{"compound": "In₂GaAlAs₄", "space_group": "P3m1", "system": "Si at the Al position (SiAl), 1 in 4", "method": "DFT (PBEsol)", "calculated gap between filled and empty levels [eV]": 0.000}
{"compound": "Pd₂AgSn", "space_group": "P4/mmm", "system": "Au at the Pd position (AuPd), 1 in 16", "method": "DFT (PBEsol)", "density of states within about 0.4 eV of the Fermi level [states/eV per atom]": 0.465}
{"compound": "Ru2Ni", "space_group": "Cmcm", "method": "PET-OMat-S (machine-learned potential)", "shear modulus (Hill average) [GPa]": 111.8, "Young's modulus (Hill average) [GPa]": 294.3, "Poisson's ratio (Hill average)": 0.317, "longitudinal speed of sound in a polycrystal [km/s]": 6.074, "transverse speed of sound in a polycrystal [km/s]": 3.148, "elastic Debye temperature [K]": 448.5}
{"compound": "Nb₂WTiC₄ (11-20) surface", "space_group": "R3m", "system": "4.6 Å film", "method": "HSE06 hybrid DFT", "density of states within about 0.2 eV of the Fermi level [states/eV per atom]": 0.313}
{"compound": "Li4SrAs2", "space_group": "R-3m", "system": "(11-20) surface, 8.7 Å film", "method": "DFT (PBEsol)", "electron affinity [eV]": 2.67}
{"compound": "Cu8Sn", "space_group": "I4/mmm", "system": "(001) surface, 7.4 Å film", "method": "r2SCAN meta-GGA", "surface energy [J/m2]": 1.38}
{"compound": "Zr₂Ti₂Si₃GeTe₄", "space_group": "Fmm2", "method": "DFT (PBEsol)", "density of states within about 0.4 eV of the Fermi level [states/eV per atom]": 0.276, "shear modulus (Hill average) [GPa]": 59.44, "Young's modulus (Hill average) [GPa]": 143.1, "highest zone-centre vibration of the computed cell [cm⁻¹]": 335.8, "energy of mixing from ZrTiGe2Te2 and ZrTiSi2Te2 in the P4mm structure [meV/atom]": 4.282, "Poisson's ratio (Hill average)": 0.203}
{"compound": "Nb₂WMoSi₈", "space_group": "Cmm2", "system": "neutral Si vacancy (VSi) (next to 4 Nb, 5 Si and 1 W), 36-atom cell", "method": "DFT (PBEsol)", "density of states within about 0.4 eV of the Fermi level [states/eV per atom]": 0.358}